First-principles data

ordered CdS0.25Se0.75 [Pm], under biaxial strain of +0.8% in the (001) plane by revTPSS → strain energy Es 0.574 meV/atom, mean biaxial stress (tension positive) 0.512 GPa
ZrSSe [P3m1], under biaxial strain of +2% in the (0001) plane by rev-vdW-DF2 → strain energy Es 7.982 meV/atom, mean biaxial stress (tension positive) 2.631 GPa
ordered Rb0.25K0.5Na0.25Br [P2/m], under biaxial strain of +3% in the (001) plane by rev-vdW-DF2 → strain energy Es 4.568 meV/atom, mean biaxial stress (tension positive) 0.607 GPa
beta-GaS [P63/mmc], -2.25% uniaxial strain along [0001], other dimensions held by MACE-MPA-0+D3(BJ) (machine-learned potential) → strain energy Es 1.288 meV/atom, axial stress under uniaxial loading (tensile positive) -0.945 GPa
PNO [I212121], +0.8% [100] uniaxial strain by PET-OMat-S (machine-learned potential) → strain energy Es 0.239 meV/atom, axial stress under uniaxial loading (tensile positive) 0.735 GPa
Cd6Te5Se [Cm], under biaxial strain of +0.75% in the (010) plane by DFT-PBEsol → strain energy Es 0.739 meV/atom, mean biaxial stress (tension positive) 0.478 GPa
MgZn5O6 (magnesium zinc oxide) [P-3m1], ε = +1% along [0001], all other strain components zero by rigid-ion Morse (force field) → strain energy Es 0.977 meV/atom, axial stress under uniaxial loading (tensile positive) 3.415 GPa
chalcopyrite CdSnSb2, under biaxial strain of +2.4% in the (100) plane by SG4 → strain energy Es 5.636 meV/atom, mean biaxial stress (tension positive) 1.124 GPa
C54 TiSi2 [Fddd], biaxially strained by -3.6% in the (001) plane, cell otherwise fixed by MACE-MPA-0 (machine-learned potential) → strain energy Es 38.56 meV/atom, mean biaxial stress (tension positive) -14.03 GPa
BaGeAs2O8 [C2/m], under biaxial strain of -3% in the (001) plane by DFT-r2SCAN → strain energy Es 16.16 meV/atom, mean biaxial stress (tension positive) -6.397 GPa
wurtzite AlSb, under biaxial strain of +0.75% in the (0001) plane by PET-OMAD-S (machine-learned potential) → strain energy Es 1.136 meV/atom, mean biaxial stress (tension positive) 0.838 GPa
Y2CrN (yttrium chromium nitride) [R-3m], biaxially strained by +3% in the (0001) plane, cell otherwise fixed by SevenNet-l3i5 (machine-learned potential) → strain energy Es 14.91 meV/atom, mean biaxial stress (tension positive) 3.742 GPa
BaMgIn3 intermetallic [I-4m2], biaxially strained by +1% in the (001) plane, cell otherwise fixed by SevenNet-0 (machine-learned potential) → strain energy Es 1.356 meV/atom, mean biaxial stress (tension positive) 0.708 GPa
Ga2SbS4 [I4/m], under biaxial strain of +1.6% in the (001) plane by DFT-PBEsol → strain energy Es 1.858 meV/atom, mean biaxial stress (tension positive) 0.686 GPa
HgMoO4 [C2/c], +1.2% biaxial strain in the (100) plane by DFT-PBEsol → strain energy Es 0.959 meV/atom, mean biaxial stress (tension positive) 0.920 GPa
c-Zr3N4 [I-43d], -1% biaxial strain in the (001) plane by DFT-PBEsol → strain energy Es 3.392 meV/atom, mean biaxial stress (tension positive) -5.181 GPa